First-principles data

| Compound | Case | Functional | Remark | Result |
|---|---|---|---|---|
| (100)-oriented HfF4 surface | ligand transfer F* + BBr3 → Br* + BFBr2, which hands Br to a top Hf atom (originally bonded to 6 F), 1.52 nm² cell | HSE06-D3(BJ)//r2SCAN+rVV10 | not checked against measurements | adsorption energy before reaction (negative if bound) -0.61 eV; reaction energy (from the separated reactants to the separated products) -0.48 eV; reaction energy (from the separated reactants to the adsorbed products, before desorption) -0.63 eV; desorption energy of the gaseous product 0.15 eV |
| amorphous oxide with a metal composition of In:Ga:Zn = 1:1:2 | Zn atom (bonded to 4 O; 3.71 Å from the defect) at an O vacancy holding one H (charge -1; as H on metal; the missing O was bonded to 1 In, 1 Ga and 2 Zn; nearest metals Zn at 2.0 Å, Ga at 2.0 Å, In at 2.1 Å, Zn at 2.3 Å and Zn at 3.4 Å) | LAK on r2SCAN geometries | such values missed their lab check; a learned potential made the glass; it may ionize in a larger cell; metals trap two of the electrons, and in HSE06 such forms are almost never as stable as charge +1 | quadrupole coupling C_Q of ⁶⁷Zn 18.4 MHz |
| the reaction TiH(NH2)F* → TiHF* + NH2* on N/Ti-terminated TiN(100) | - | r2SCAN+rVV10//rev-vdW-DF2 | this method puts whole depositions too far uphill | reaction energy (each species adsorbed separately) 1.42 eV |
| hydroxylated wurtzite ZnO(10-10), with 3.0 terminal OH, 3.0 bridging OH and 3.0 H2O per nm² | - | r2SCAN+rVV10 | a thin slab's edges, which may be those of its other face | valence band maximum relative to the vacuum level -5.87 eV; conduction band minimum relative to the vacuum level -4.07 eV |
| amorphous oxide with a metal composition of In:Ga:Zn = 2:2:1 | Ga atom (bonded to 5 O at 1.87 to 2.09 Å), defect-free, quenched sample 7 | r²SCAN | such values missed their lab check; a learned potential made the glass | quadrupole coupling C_Q of ⁷¹Ga -21.3 MHz; field-gradient asymmetry η 0.44 |
| monoclinic (P21/c) HfO2 with Ce on 12.5% of the cation sites | clamped to the polar phase's (111) plane at 0% biaxial strain, in its own lowest orientation, one quasi-random Hf28Ce4O64 cell | r²SCAN | not checked against measurements; the monoclinic phase is strongly distorted | shortest edge of the pseudocubic cell 5.102 Å; middle edge of the pseudocubic cell 5.217 Å; longest edge of the pseudocubic cell 5.436 Å |
| InP | Be_{In} center, charge -1, no free-carrier scattering, 1e20 defects/cm³, 300 K, relaxation-time approximation | HSE06 (partly with r2SCAN force constants) + T-matrix and Boltzmann transport | the same calculation in r2SCAN missed its lab check on dopants that give free carriers; the defect's scattering is probably a little low | phonon frequency (below which 50% of the heat is carried) 1.3 THz; phonon mean free path (below which 50% of the heat is carried) 560 nm |
| the gas-phase dissociation GeF4(thf) → GeF3(thf) + F | thf: tetrahydrofuran | PBE0-D3(BJ)//ωB97X-D3(BJ) | not checked against measurements | bond dissociation energy at 0 K 5.08 eV |
| clean (110) surface of tungsten | C atom (in C6H17N3Si; bonded to 3 H and N; C-N 1.45 Å) of reacted SiH(NMe2)3 (split into C6H18N3Si (on W) and H (on W)), coverage 0.88 per nm² | PBEsol ΔSCF on r2SCAN+rVV10 geometries | its lab check passed, but had no case like this; other products may be lower; the hole is probably overscreened in this small cell | core-level C 1s binding energy (from the Fermi level, calibrated to one measured line) 285.59 eV |
| wurtzite GaN with 41.7% Gd on the cation sublattice | stress-free, one quasi-random Ga28Gd20N48 cell | GGA-PBEsol | not checked against measurements | static permittivity perpendicular to c (at fixed strain) 13.15; static permittivity along c (at fixed strain) 15.88 |
| oxygen vacancy near the a-Al2O3/a-InGa3Zn2O8 interface | 1.2 Å into the amorphous Al2O3 from interface 1, total charge 0, reaction: the O vacancy + H2 → 2 H on its cations | HISS | one path at one site in one model; not checked against measurements | energy of the initial state relative to the neutral site alone and H2 in the gas 0.73 eV; energy of the transition state relative to the neutral site alone and H2 in the gas 1.26 eV |
| one Ne atom on free-standing monolayer h-BN with a four-atom hole (one N and its three neighbours) whose 6 rim atoms each carry one H | - | RPBE-D3(0) on r2SCAN+rVV10 geometries | r2SCAN+rVV10 missed its lab check on the few such cases measured | adsorption energy (in its physisorption well, negative if bound) -0.046 eV |